compound; symmetry; case; functional; remark; EA [eV]; experimental value
2H delafossite silver cobalt oxide (11-20); -; 5.8 Å film; HSEsol; doubtful: the step to a band edge, which was taken from another method's bands, may not hold here; 3.89; -
Bi5SbTe9; Cm; sheet, 2 layers; PBE0@PBE; -; 4.06; -
ordered ZnS0.5Se0.5 (11-20); R3m; 3.9 Å film; PBE; -; 3.37; -
zinc-blende indium antimonide (110); -; 11.7 Å film; revPBE; -; 3.81; electron affinity = 4.59 eV (single crystal, (110) face, photoelectric threshold minus gap)
P-gold(I) bromide; -; freestanding sheet, 1 layer; PBE+D3; -; 2.85; -
zinc-blende cadmium selenide (110); -; 4.4 Å film; HSE06@PBE; -; 3.68; CdSe (P63mc): electron affinity = 4.95 eV (approximate value)
ordered Ge0.5Si0.5O2 (010); Cmmm; 12.3 Å film; optB88-vdW; -; 5.79; -
HfSSe; -; sheet; LDA; doubtful; 5.96; -
rhombohedral antimony (11-20); R-3m; 6.6 Å film; optB88-vdW; -; 4.43; -
HfZrSe4; -; sheet; HSE06; -; 4.91; -
Mg2CaCl6; C2/m; freestanding sheet, 1 layer; PBEsol+D3(BJ); -; 2.92; -
Sc2Ge2Se5; P-3m1; sheet, 1 layer; LDA; -; 5.19; -
RbO (100); Immm; 6.2 Å film; HSE06@PBE; -; 1.10; -
cubic BaF2; Fm-3m; (111) surface, 10.9 Å film; PBE; -; 1.19; -
ZrSnS4; P2/m; sheet, 2 layers; LDA; -; 6.66; -
CdTiCl6; C2; sheet, 2 layers; LDA; -; 6.06; -